First-principles data

formula; system; method; remark; ε_11^S (static, ⊥ c); static dielectric tensor component ε_33 at fixed strain
wurtzite polymorph of Zn0.67Mg0.33O missing 6.25% of its lattice oxygen with the resulting vacancies uncompensated; stress-free, Zn32Mg16O45 SQS supercell, one configuration; DFT-LDA; not checked against measurements; 8.34; 9.32
wurtzite GaN with Mg on 12.5% of the cation sites and Mo on 4.17% of the cation sites; stress-free, one quasi-random Ga40Mg6Mo2N48 cell; DFT-LDA; not checked against measurements; 11.07; 13.01
La-doped wurtzite Al0.67Sc0.33N with La on 16.7% of cation sites; stress-free, Al24Sc16La8N48 SQS supercell, one configuration; r2SCAN+rVV10; -; 13.52; 16.73
O-doped wurtzite AlN with O on 6.25% of anion sites and charge-compensating vacancies on 2.08% of cation sites; (0001) film, biaxial misfit strain 0%, Al47N45O3 computational cell; GGA-PBEsol; not checked against measurements; 8.04; 9.89
wz-AlN:Ca,V with 4.17% Ca and 2.08% V as percentages of all cation sites; stress-free, Al45Ca2VN48 SQS supercell, one configuration; HSE; -; 8.30; 9.94
wz-AlN:Mg,Ta with 8.33% Mg and 4.17% Ta as percentages of all cation sites; stress-free, Al42Mg4Ta2N48 SQS supercell, one configuration; GGA-PBEsol; -; 8.66; 10.51
wurtzite GaN with Zn on 8.33% of the cation sites and Sn on 8.33% of the cation sites; stress-free, one quasi-random Ga40Zn4Sn4N48 cell; r²SCAN; not checked against measurements; 10.25; 11.62
In-doped wurtzite Al0.83Sc0.17N with In on 8.33% of cation sites; stress-free, Al36Sc8In4N48 SQS supercell, one configuration; HSE; -; 8.78; 11.02